{"compound": "adsorbed Al monomer at a type-B step (triangular microfacet) on Pt(111)", "method": "transition-state theory on PBEsol", "remark": "the same calculation in r2SCAN+rVV10 missed its lab check on barriers", "Γ_edge per path for hops along the step foot at 25 °C [s⁻¹]": 9.2e+07, "Γ_edge per path for hops along the step foot at 100 °C [s⁻¹]": 7.5e+08, "Γ_edge per path for hops along the step foot at 250 °C [s⁻¹]": 8.2e+09, "Γ_edge per path for hops along the step foot at 400 °C [s⁻¹]": 3.1e+10}
{"compound": "a single Au adatom at an A step (with a square microfacet) of Pd(111)", "method": "transition-state theory on r²SCAN+rVV10 with PBEsol's prefactor", "remark": "this method missed its lab check on barriers; the slab's magnetism may be an artefact", "Γ_edge per path for hops along the step foot at 25 °C [s⁻¹]": 560000, "Γ_edge per path for hops along the step foot at 100 °C [s⁻¹]": 1.2e+07, "Γ_edge per path for hops along the step foot at 250 °C [s⁻¹]": 4e+08, "Γ_edge per path for hops along the step foot at 400 °C [s⁻¹]": 2.8e+09}
{"compound": "single Sn adatom at a close-packed step of fcc Co(100)", "method": "transition-state theory on RPBE", "remark": "the same calculation in r2SCAN+rVV10 missed its lab check on barriers", "Γ_edge per path for hops along the step foot at 25 °C [s⁻¹]": 5.2e+08, "Γ_edge per path for hops along the step foot at 100 °C [s⁻¹]": 2.6e+09, "Γ_edge per path for hops along the step foot at 250 °C [s⁻¹]": 1.6e+10, "Γ_edge per path for hops along the step foot at 400 °C [s⁻¹]": 4.6e+10}
{"compound": "Sb monomer at a close-packed step on Ta(110)", "method": "transition-state theory on r²SCAN+rVV10 with PBEsol's prefactor", "remark": "this method missed its lab check on barriers; the slab's magnetism may be an artefact", "Γ_edge per path for hops along the step foot at 25 °C [s⁻¹]": 24, "Γ_edge per path for hops along the step foot at 100 °C [s⁻¹]": 3900, "Γ_edge per path for hops along the step foot at 250 °C [s⁻¹]": 1.3e+06, "Γ_edge per path for hops along the step foot at 400 °C [s⁻¹]": 3.2e+07}
{"compound": "single Nb adatom at a square-microfacet (A-type) step on the Ir(111) surface", "method": "transition-state theory on r²SCAN+rVV10", "remark": "this method missed its lab check on barriers", "Γ_edge per path for hops along the step foot at 25 °C [s⁻¹]": 0.00038, "Γ_edge per path for hops along the step foot at 100 °C [s⁻¹]": 0.64, "Γ_edge per path for hops along the step foot at 250 °C [s⁻¹]": 3000, "Γ_edge per path for hops along the step foot at 400 °C [s⁻¹]": 330000}
{"compound": "a single Zr adatom at an A step (with a square microfacet) of Ti(0001)", "method": "transition-state theory on RPBE with PBEsol's prefactor", "remark": "the same calculation in r2SCAN+rVV10 missed its lab check on barriers", "Γ_edge per path for hops along the step foot at 25 °C [s⁻¹]": 390000, "Γ_edge per path for hops along the step foot at 100 °C [s⁻¹]": 8.9e+06, "Γ_edge per path for hops along the step foot at 250 °C [s⁻¹]": 3.2e+08, "Γ_edge per path for hops along the step foot at 400 °C [s⁻¹]": 2.3e+09}